DFT results

1. NaFeAlH6 (No. 149), under biaxial strain of +0.75% in the (0001) plane: GLLB-SC (remark: doubtful) hole mass (harmonic mean over directions) 6.843 m_e
2. C8H26Al2N4 (No. 2), at 4.5 GPa: GW (G0W0@PBE) calculated smallest direct gap 6.083 eV